Computed values

Task: estimate the r²SCAN result for RhPt3 (I4/mmm).
Answer: cell volume per atom 14.9 A^3/atom

Q: What does LDA give for Fe3Co4Pd3 (P3m1) (remark: doubtful: it includes the strain energy of another functional's geometry)?
A: The enthalpy of formation is 0.18 eV atom⁻¹.

Q: What does GGA-PBEsol give for Sb substituting for Bi in PtBi2 (P-3m1) (8.33% Sb)?
A: The average DOS within approximately ±0.4 eV of the Fermi level is 0.539 states/eV per atom.

Q: What does SCAN give for Nb replacing Pb (NbPb) in beta-PbO₂ (1/8 substitution) (remark: doubtful: it includes the strain energy of another functional's geometry)?
A: The energy of substitution is -6.46 eV.

Q: What does PET-OMat-S (machine-learned potential) give for ordered GeS₀.₂₅Se₀.₅Te₀.₂₅ (P4mm)?
A: The cell volume per atom is 24.0 A^3/atom.

Q: What does optB88-vdW give for a neutral La vacancy (next to 3 As, 1 Sb and 2 Te) in La4SbAs2Te (P2/m) (32-atom cell)?
A: The average DOS within approximately ±0.4 eV of the Fermi level is 0.200 states/eV per atom.

Task: estimate the LDA result for VCl₃ (P-31m).
Answer: magnetic moment 0.50 μ_B/atom

Q: What does PET-OMat-S (machine-learned potential) give for a neutral vanadium vacancy (Vac_V) in VMoS₂Se₂ (P-6m2) (vs. pure elements, 24 atoms/cell) (remark: doubtful: it includes the strain energy of another functional's geometry)?
A: The energy of formation is 4.70 eV.